Simulation summary

Calculations on the reaction Co(CO)3(NO) → Co(CO)2(NO)* + CO at a full inhibitor layer of (dimethylamino)trimethylsilane (bound by SiMe3(NMe2) + H* → SiC3H9* + C2H7N; 2.8 per nm²), less one molecule per cell, on amorphous SiO2 with 4.1×10¹⁴ OH/cm² (cell footprint 1.45 nm², gas pressure set to 10 Pa) with transition-state theory on rev-vdW-DF2//r²SCAN+rVV10 (remark: not checked against measurements; from a constrained structure, not a true saddle; one patch of a glass that a learned potential made; the slab has a lower form; with estimated vibrations) yield a Arrhenius activation energy of the reaction from the adsorbed state (250 °C) of 1.53 eV, a log10 of the rate constant of the reaction from the adsorbed state in s⁻¹ (250 °C) of -1.2, a log10 of the reverse rate constant in s⁻¹ (250 °C) of 10.0 and a log10 of the reaction probability per collision (250 °C) of -14.7.
With transition-state theory on rev-vdW-DF2//r²SCAN+rVV10, we obtain for the reaction Ru(tmm)(CO)3 → Ru(tmm)(CO)2* + CO* (Ru(tmm)(CO)3 = tricarbonyl(trimethylenemethane)ruthenium) at a full inhibitor layer of (dimethylamino)dimethyl(octyl)silane (bound by SiMe2(nOct)(NMe2) → SiC12H28N* + ½ H2; 1.1 per nm²) on clean (100)-oriented TiN surface (cell footprint 1.78 nm², gas pressure set to 10 Pa) (remark: not checked against measurements; from a constrained structure, not a true saddle; other bonds change too; the product can fall back, so it assumes a further step that takes 1 s; the top may be a constrained point on the way into the layer; with estimated vibrations) a log10 of the net rate per site in s⁻¹, ignoring competing reactions (150 °C) of -10.3, a log10 of the net rate per site in s⁻¹, ignoring competing reactions (250 °C) of -10.4 and a log10 of the net rate per site in s⁻¹, ignoring competing reactions (350 °C) of -10.9.
Calculations on the reaction Hf(MeCp)2Me(OMe) → Hf(MeCp)2(OMe)* + Me* (Hf(MeCp)2Me(OMe) = methoxo(methyl)bis(methylcyclopentadienyl)hafnium) on O-precovered Ru(0001) (θ = 0.25 ML, hcp hollows, 2×2 structure) (cell footprint 1.01 nm², gas pressure set to 10 Pa) with transition-state theory on r²SCAN+rVV10 (remark: this method missed its lab check on sticking probabilities; a lower path may exist; crowded by its periodic images) yield a Arrhenius activation energy of the reaction from the adsorbed state (250 °C) of 0.18 eV, a log10 of the prefactor of the reaction from the adsorbed state in s⁻¹ (250 °C) of 13.4, a log10 of the rate constant of the reaction from the adsorbed state in s⁻¹ (250 °C) of 11.7, a log10 of the reverse rate constant in s⁻¹ (250 °C) of 1.3 and a log10 of the forward rate per site in s⁻¹, ignoring the reverse reaction (250 °C) of 4.1.
With HSE06-D3(BJ)//r²SCAN+rVV10, we obtain for the reaction Ru(tmm)(CO)3 → Ru(tmm)(CO)2* + CO (Ru(tmm)(CO)3 = tricarbonyl(trimethylenemethane)ruthenium) at a full inhibitor layer of aniline (bound by aniline → C6H6N* + H*; 1.7 per nm²) on bare a-HfO2 (1.19 nm² supercell) (remark: not checked against measurements; an unconfirmed saddle; one patch of a glass that a learned potential made) a transition-state energy (relative to the separated reactants) of 1.13 eV, an activation barrier (from the adsorbed state) of 2.03 eV and a shift of the transition-state energy by the inhibitor (inhibited less uninhibited surface, each at its best site) of 0.90 eV.
Calculations on the reaction RuO4 → RuO3* + O* on W(110), with half a layer of O in threefold hollows (2×1) (1.13 nm² cell) with r²SCAN+rVV10 (remark: not checked against measurements; other bonds change too) yield a reaction energy (from the separated reactants to the adsorbed products) of -7.46 eV.